DFT results

α-cristobalite SiO₂(101) slab bearing 4.9 single silanols (≡Si-OH) per square nanometer of surface, band of the torsion of OH bonded to Si (mixed with the bend of MoH bonded to two N and O; the highest in wavenumber of 3 such; one mode per cell) at the reacting site after the step O-Mo(NMe2)3* → O-MoH(NMe2)2* + MeN=CH2 (earlier: Mo(NMe2)4 binds at O-H and loses NMe2 as HNMe2), 1.6 nm² cell
functional: DFT-PBEsol
remark: not checked against measurements; the product may have lower forms
infrared intensity (per cell, field normal to the surface): 10 km/mol